At the HSE06 level, a neutral Al-on-In antisite in InAl2BN4 in P-42m (32-atom cell) shows a computed maximum bandgap in the neighbourhood of the Fermi energy of 3.591 eV and a computed energy separation between the highest filled and lowest empty states of 3.591 eV.
According to r²SCAN, a (1 0 0) slab of HfPtNiZn in I-4m2 (9.9 Å thick film) has a surface energy γ of 1.98 J m⁻².
At the HSE06 level, NbRh5Si in P4/mmm shows a DOS within ~0.4 eV of EF of 0.504 states/eV per atom.
According to r²SCAN, Ti6Sn2O in Fm-3m has a DOS within ~0.2 eV of EF of 1.231 states/eV per atom.